First-principles data

The Ru_i defect in CuAu-ordered GaAlAs2 (ordered phase of the alloy) was studied in HSE06 hybrid DFT, where its minimum Ru–Al interatomic distance in charge state +2 equals 2.60 Å and its minimum Ru–Ga interatomic distance in charge state +1 equals 2.57 Å.
Within HSE06 hybrid DFT, the Ru_i defect in AlAs (aluminum arsenide) is found to have a minimum Ru–Al interatomic distance in charge state +2 of 2.57 Å, a minimum Ru–Al interatomic distance in charge state +1 of 2.53 Å and a minimum Ru–Al interatomic distance in charge state 0 of 2.51 Å.